First-principles data

| crystal | case | functional | remark | lower bound of log10 of the oxidized-Cu-to-SiO2 uptake-rate ratio at 250 °C | lower bound of log10 of the oxidized-Cu-to-SiO2 uptake-rate ratio at 400 °C | lower bound of log10 of the oxidized-Cu-to-SiO2 uptake-rate ratio at 550 °C | upper limit of log10 of the uptake rate on oxidised Cu over that on SiO2 at 250 °C | upper limit of log10 of the uptake rate on oxidised Cu over that on SiO2 at 400 °C | upper limit of log10 of the uptake rate on oxidised Cu over that on SiO2 at 550 °C |
|---|---|---|---|---|---|---|---|---|---|
| model Cu native oxide (Cu2O(100), [μ-OH] = 5.6 nm⁻²) vs. a-SiO2 ([OH] = 4.1 nm⁻²) | initial uptake of MoO2Br2 with no inhibitor, under 10 Pa of precursor | transition-state theory on optB88-vdW//r²SCAN+rVV10 (no better than guessing on published processes) | r2SCAN+rVV10 missed its lab check on sticking probabilities; first steps on ideal surfaces, not a film's selectivity; one patch of a glass that a learned potential made; the limits are for a further step that takes 1 s or no time; the slab has a lower form; this approach missed its lab check on selectivity | 1.7 | 1.5 | 1.4 | 4.6 | 4.9 | 4.3 |